Calculated properties

As measured, GeSe (orthorhombic) has a band gap of 1.2 eV (approximate value). Within HSEsol, cubic germanium monoselenide (remark: doubtful: the step to a band edge, which was taken from another method's bands, may not hold here) is found to have a theoretical band gap of 0.00 eV.
Within rev-vdW-DF2, NiSiBr6 (P4/mmm) is found to have a theoretical band gap of 0.00 eV.
When Ga0.5In0.5P (alloy, F-43m) is measured, the band gap is 1.9 eV (298 K, direct, random alloy (disordered Ga/In)). CuAu-ordered GaInP2 (P-4m2) was studied in r²SCAN, where its theoretical band gap equals 1.36 eV.
Within revPBE, BiLiO6Pb2 (P4/mmm) (lattice parameters set to LiBiHf2O6 values) is found to have a theoretical band gap of 0.00 eV.
Within HSE06@PBE, In2GaAlS6 (Cm) (+1% biaxial strain in the (010) plane) is found to have a theoretical band gap of 1.88 eV.
As2F12KRb (P-1) (-0.8% (001) biaxial strain) was studied in vdW-DF-cx, where its theoretical band gap equals 5.23 eV.
breathing pyrochlore Cr4CuGaS8 was studied in vdW-DF-cx, where its theoretical band gap equals 0.00 eV.
YSc3InN5 (Imm2) (at 10 GPa) was studied in PBEsol, where its theoretical band gap equals 0.55 eV.
Within LDA, fluorite-type nickel disilicide is found to have a theoretical band gap of 0.00 eV.
O9Pb3SnTi2 (P4mm) (-2.4% equibiaxial strain in (001), other strain components zero) was studied in HSE06, where its theoretical band gap equals 2.81 eV.
Al7Zn (P4/mmm) was studied in r²SCAN, where its theoretical band gap equals 0.00 eV.
Within PBE, YGaAl2O6 (R32) is found to have a theoretical band gap of 2.52 eV.